Computed values

crystal; method; remark; result
Nb (110) [Im-3m] on top of Ca2Ga2O5 (110) [Ima2]; r2SCAN+rVV10 with HSE06 band edges; this method failed a lab check: a barrier's change between two metals on one substrate; "n-type Schottky barrier height 0.420 eV; p-type Schottky barrier height 3.58 eV"
Amm2 KNbO3(100) on F-43m GaAs(100), fit 2; r2SCAN+rVV10 with HSE06 band edges; -; "valence band offset (KNbO3 relative to GaAs) -3.44 eV; conduction band offset (KNbO3 relative to GaAs) -1.45 eV"
chalcopyrite BeSiAs2; r2SCAN+rVV10; -; compression modulus 86 GPa
P-3m1 Ta2C(0001) on P63/mmc Zr2N2S(0001); r2SCAN+rVV10 with HSE06 band edges; this method failed a lab check: a barrier's change between two metals on one substrate; "n-type Schottky barrier height -0.259 eV; p-type Schottky barrier height 1.69 eV"